First-principles data

formula	symmetry	system	theory	remark	surface energy per unit area [J/m²]
MgAl3	P3m1	(10-12) surface	r2SCAN	-	0.85
V3MoN4 (vanadium molybdenum nitride)	P6_3/mmc	(10-14)-oriented surface	r2SCAN	-	2.60
Mg6GeSb	P4/nmm	(001) surface	r2SCAN	-	0.76
Ag4AsPSe6	Cm	(1 1 -1)-oriented surface	r2SCAN	-	0.19
Dy-Pt-Al compound DyPtAl	Pnma	(1 1 2)-oriented surface	r2SCAN	-	1.49
LaInBiSb (lanthanum indium bismuth antimonide)	C2/m	(3 1 1)-oriented surface	r²SCAN+rVV10	-	0.68
Nb2PdTe6 (niobium palladium telluride)	C2/m	(4 0 -3)-oriented surface	r²SCAN+rVV10	-	0.29
Ta-Mo-Fe-Be compound Ta6Mo2FeBe3	P-3m1	(11-20)-oriented surface	r2SCAN	-	2.62
MnRh2O4	P2/m	(111) surface	r²SCAN+U	-	1.17
AcHO	Pnma	(100) surface	r2SCAN	-	0.72
FeNi3B2	Fmm2	(111) surface	r2SCAN	-	2.50
c-Zr3N4	-	(3 2 1)-oriented surface	r2SCAN	-	1.98
Ta10Ga5GeC2	Pmma	(011) surface	r2SCAN	-	2.33
PbYBiZrO6	Pc	(1 0 0)-oriented surface	r²SCAN+rVV10	may be polar	0.41
HgZn2Te3 (mercury zinc telluride)	Cmc2_1	(3 1 0)-oriented surface	r2SCAN	-	0.22
RbSc2F7 (rubidium scandium fluoride)	Cmmm	(1 1 0)-oriented surface	r2SCAN	-	0.37
LaCuZnP2 (lanthanum copper zinc phosphide)	P3m1	(01-12)-oriented surface	r2SCAN	-	0.71
HgTiO3	R-3	(10-14) surface	r2SCAN	-	0.64
Sr-Sn compound Sr2Sn	Pnma	(1 1 1)-oriented surface	r²SCAN+rVV10	-	0.69
HgGeTe	P3m1	(11-20)-oriented surface	r²SCAN+rVV10	-	0.38
RbBiF4 (rubidium bismuth fluoride)	Pnma	(1 1 4)-oriented surface	r2SCAN	-	0.36
MgBeBN	P6_3/mmc	(10-12)-oriented surface	r2SCAN	-	1.73
Hf-Ta-Ni compound HfTaNi	P4/mbm	(0 0 1)-oriented surface, nonmagnetic calculation	r2SCAN	-	2.49
Ga2AlAs3 (gallium aluminum arsenide)	C2	(4 2 -3)-oriented surface	r2SCAN	-	0.77
Sr4TiTa3O12	Cmmm	(100) surface	r2SCAN	-	1.31
Ca-Sn compound CaSn5	P-3m1	(10-11)-oriented surface	r2SCAN	-	0.39
Ni4B9N9Br8	P3m1	(10-13) surface	r²SCAN+rVV10	may be polar	1.06
Cd2ZnGaSi2As5S	P1	(1 1 0)-oriented surface	r2SCAN	-	0.57
Cd2In6Sn2AsP9	C2	(5 0 -1)-oriented surface	r²SCAN+rVV10	-	0.84
KAcS2 (potassium actinium sulfide)	P6_3/mmc	(0001)-oriented surface, another termination	r²SCAN+rVV10	may be polar	1.17
Ca3InO (calcium indium oxide)	Pm-3m	(2 1 0)-oriented surface	r2SCAN	-	0.91
PbTe2 (lead telluride)	Pa-3	(2 1 0)-oriented surface	r²SCAN+rVV10	-	0.36